Computed values

PBE+U run on LiFeZrO4 (Imma) finished: theoretical gap between filled and empty bands at the mesh's k-points, which can be wider than the band gap (0 if under 0.1 eV) = 2.29 eV
PBE+U run on Ba3MnVO7 (I4mm) finished: theoretical gap between filled and empty bands at the mesh's k-points, which can be wider than the band gap (0 if under 0.1 eV) = 0.00 eV
PBE+U run on CsAlCrO4 (Imm2) finished: theoretical gap between filled and empty bands at the mesh's k-points, which can be wider than the band gap (0 if under 0.1 eV) = 2.31 eV
GGA-PBE run on YW2Fe10 (Immm) finished: theoretical gap between filled and empty bands at the mesh's k-points, which can be wider than the band gap (0 if under 0.1 eV) = 0.00 eV
PBE+U run on Ca4EuNi5 (P21/m) finished: theoretical gap between filled and empty bands at the mesh's k-points, which can be wider than the band gap (0 if under 0.1 eV) = 0.00 eV
PBE+U run on Cd2FeGeO5 (P4/nmm) finished: theoretical gap between filled and empty bands at the mesh's k-points, which can be wider than the band gap (0 if under 0.1 eV) = 0.29 eV
GGA-PBE run on Tb3Ni2Bi2Sb (P63/mmc) (remark: 4f levels left out) finished: theoretical gap between filled and empty bands at the mesh's k-points, which can be wider than the band gap (0 if under 0.1 eV) = 0.00 eV
GGA-PBE run on MgNi6P4 (P-6m2) finished: theoretical gap between filled and empty bands at the mesh's k-points, which can be wider than the band gap (0 if under 0.1 eV) = 0.00 eV
PBE+U run on AgCr3F10 (P63mc) finished: theoretical gap between filled and empty bands at the mesh's k-points, which can be wider than the band gap (0 if under 0.1 eV) = 2.69 eV
PBE+U run on Ba4Ti2MnO10 (I4/mmm) finished: theoretical gap between filled and empty bands at the mesh's k-points, which can be wider than the band gap (0 if under 0.1 eV) = 0.00 eV
PBE+U run on Eu2Tl2In (Pbam) finished: theoretical gap between filled and empty bands at the mesh's k-points, which can be wider than the band gap (0 if under 0.1 eV) = 0.00 eV
GGA-PBE run on Sr5Rh10Co4Si10 (Fmmm) finished: theoretical gap between filled and empty bands at the mesh's k-points, which can be wider than the band gap (0 if under 0.1 eV) = 0.00 eV
PBE+U run on Cs6NiO4 (P63mc) finished: theoretical gap between filled and empty bands at the mesh's k-points, which can be wider than the band gap (0 if under 0.1 eV) = 0.80 eV
PBE+U run on SrCo7O9 (P4/mmm) finished: theoretical gap between filled and empty bands at the mesh's k-points, which can be wider than the band gap (0 if under 0.1 eV) = 0.00 eV
GGA-PBE run on TbCoCd4 (P-62m) (remark: 4f levels left out) finished: theoretical gap between filled and empty bands at the mesh's k-points, which can be wider than the band gap (0 if under 0.1 eV) = 0.00 eV
GGA-PBE run on V3AsP (P4/m) finished: theoretical gap between filled and empty bands at the mesh's k-points, which can be wider than the band gap (0 if under 0.1 eV) = 0.00 eV
r2SCAN meta-GGA run on Ba2InNiO5 (Fmmm) finished: theoretical gap between filled and empty bands at the mesh's k-points, which can be wider than the band gap (0 if under 0.1 eV) = 0.00 eV
GGA-PBE run on V8RuSn4Si2 (I-42m) finished: theoretical gap between filled and empty bands at the mesh's k-points, which can be wider than the band gap (0 if under 0.1 eV) = 0.00 eV
PBE+U run on CoMnP2O8 (P21/m) finished: theoretical gap between filled and empty bands at the mesh's k-points, which can be wider than the band gap (0 if under 0.1 eV) = 0.72 eV
GGA-PBE run on Hf3Ti6Fe4As (P63/mmc) finished: theoretical gap between filled and empty bands at the mesh's k-points, which can be wider than the band gap (0 if under 0.1 eV) = 0.00 eV
GGA-PBE run on HoSc3V4Si4 (Pm) (remark: 4f levels left out) finished: theoretical gap between filled and empty bands at the mesh's k-points, which can be wider than the band gap (0 if under 0.1 eV) = 0.00 eV
GGA-PBE run on Ni10In2Al3 (Pnnm) finished: theoretical gap between filled and empty bands at the mesh's k-points, which can be wider than the band gap (0 if under 0.1 eV) = 0.00 eV
r2SCAN meta-GGA run on WVO3F2 (Cmcm) finished: theoretical gap between filled and empty bands at the mesh's k-points, which can be wider than the band gap (0 if under 0.1 eV) = 0.63 eV
GGA-PBE run on Lu6Co2Al (Immm) finished: theoretical gap between filled and empty bands at the mesh's k-points, which can be wider than the band gap (0 if under 0.1 eV) = 0.00 eV